DFT results

formula  symmetry  system  functional  remark  result
the reaction Ti(cyclo[CCHCHCHCHCH])(C6H6)* → Ti(C6H6)* + cyclo[CCHCHCHCHCH]* on Si/Ti-terminated C54-TiSi2(131) (axes a < b < c)  -  -  rev-vdW-DF2  this method puts whole depositions too far uphill  ΔE of reaction with adsorbates at infinite separation -0.38 eV
ferroelectric Pca21-phase Hf0.5Zr0.5O2 with uncompensated V_O (1.56% of O sites)  -  (111) film at 0% biaxial strain, one quasi-random Hf16Zr16O63 cell, uniform polarization reversal with the polar and spacer layers swapping roles  PBEsol  not checked against measurements  ferroelectric switching energy barrier 58.9 meV per formula unit; energy difference between the reversed and initial states at fixed dopant positions 7.8 meV per formula unit; spontaneous polarization P_s (half the switched charge along c) 54.8 μC cm⁻²
hydroxylated (-111) surface of monoclinic ZrO2 with 4.5 bridging OH groups per nm²  -  band of the Hf-O stretch of O bonded to Hf and Zr (one mode per cell) at the reacting site before the step O-HfCl3* + H2O → O-HfCl2(OH)* + HCl (earlier: HfCl4 binds at O-H and loses Cl as HCl), 1.3 nm² cell  rev-vdW-DF2  -  average length of the bonds undergoing the stretching vibration 1.903 Å
hydroxylated α-cristobalite SiO2(101) (single silanols, 4.9 OH/nm²)  -  band of the O-H stretch of hydrogen-bonded OH bonded to Hf and Si (one mode per cell) at the reacting site before the step O-HfBr3* + NH3 → O-HfBr2(NH2)* + HBr (earlier: HfBr4 binds at O-H and loses Br as HBr), 1.6 nm² cell  r²SCAN+rVV10  -  average length of the bonds undergoing the stretching vibration 0.979 Å; Cartesian harmonic force constant k coupling the two atoms along their bond 42.4 eV/Å²; hydrogen-bonding distance r(H···O) 2.11 Å
hydrogen interstitial defect in amorphous Al-Sn-Zn oxide of metal composition Al:Sn:Zn = 1:2:4  -  mean over sites  HSE06 + transition-state theory with r²SCAN prefactors  a learned potential made the glass; not checked against measurements; a larger cell would probably lower r2SCAN's barrier at some sites  log10 of the hop rate (s⁻¹) for the lowest-barrier jump of metal-bound H to form a hydroxyl, charge state -1, 100 °C 1.6; log10 of the hop rate (s⁻¹) for the lowest-barrier jump of metal-bound H to form a hydroxyl, charge state -1, 250 °C 4.8; log10 of the hop rate (s⁻¹) for the lowest-barrier jump of metal-bound H to form a hydroxyl, charge state -1, 400 °C 6.7
clean (001)-oriented monoclinic HfO2 surface  -  Cl atom (bonded to B) of intact adsorbed BCl3, coverage 0.95 per nm²  HSE06 ΔSCF on r²SCAN+rVV10 geometries  its lab check passed, but had no case like this; the surface is metastable, as it has a lower form; at best metastable, as a reacted form is lower; a bond of the surface opens  BE(Cl 2p3/2) relative to E_vac of the surface prior to adsorption (single-line experimental calibration) 204.96 eV
ordered Hf0.5Zr0.5O2  Pc  substitutional cobalt on the hafnium site, polar orthorhombic phase, Hf and Zr in alternate (001) planes, charge +1, spin 1, about C1 symmetry  r²SCAN on HSE06 geometries  a lower, rearranged state exists; the ground state is unsure  total spin population on the Co atoms 0.97 electrons; total spin population on the Hf atoms -0.01 electrons; total spin population on the O atoms 1.04 electrons; total spin population on the Zr atoms 0.00 electrons
amorphous hydrogenated silicon-rich nitride (SiN:H) with 13 atomic percent hydrogen (simulation cell Si52N56H16)  -  one He atom, at one cell's lowest site, centred 2.14 Å from the nearest atom of the undisturbed glass, closest contact He to H 2.16 Å, at rest  r²SCAN+rVV10  the glass is a bond-switching model  Bader topological charge of He -0.02 e; largest atomic displacement u_max (glass atoms only) 0.06 Å; strain energy stored in the glass 0.00 eV